Simulation summary

## thermal ALD of TiSi2 on Si-terminated C49-TiSi2(021) (axes a < c < b) from Ti(CH3CH(CH3)O)4, then SiCl4, then H2, doses: 10 Pa for 2 s then 100 Pa for 10 s then 100 Pa for 10 s, with 5 s purges
a mean-field microkinetic model on rev-vdW-DF2 (worse than guessing on published processes) results
remark: this model missed its lab check; growth from the precursor alone may be false; the model has no sink for the precursor's carbon, so any that stays limits growth; no growth of TiSi2, with solid TiC favoured; that may be false, as this functional puts deposition too far uphill
net growth per cycle (GPC) of Si at 200 °C: 0.00 atoms/nm²
net growth per cycle (GPC) of Ti at 200 °C: 0.0079 atoms/nm²
net growth per cycle (GPC) of Si at 300 °C: 0.014 atoms/nm²
net growth per cycle (GPC) of Ti at 300 °C: 0.014 atoms/nm²

## thermal ALD of Ti5Si3 on Si/Ti-terminated Ti5Si3(0001) from Ti(N(CH3)2)2Cl2, then Si2H6, doses: 10 Pa for 2 s then 100 Pa for 10 s, with 5 s purges
a mean-field microkinetic model on r2SCAN+rVV10//rev-vdW-DF2 (worse than guessing on published processes) results
remark: this model missed its lab check; growth from the precursor alone may be false; the model has no sink for the precursor's carbon, so any that stays limits growth; unlimited, CVD-like growth from an endless supply of gas, off the film's composition, with solid SiC favoured
net growth per cycle (GPC) of Si at 300 °C: 0.47 atoms/nm²
net growth per cycle (GPC) of Ti at 300 °C: 0.23 atoms/nm²